V on 1L 1T-HfS₂ (one adsorbed atom) / rev-vdW-DF2 (remark: the same calculation in r2SCAN+rVV10 missed its lab check on barriers) / lowest hopping diffusion barrier 1.002 eV